How well do first-principles methods describe HoCo4B (P6/mmm)?

Lattice constant a. Calculations give 4.993 Å with DFT-PBE. Measurements give 4.976 Å (CeCo4B type, 298 K).

Lattice constant c. Calculations give 6.817 Å with DFT-PBE. In the lab it is 6.873 Å (CeCo4B type, 298 K).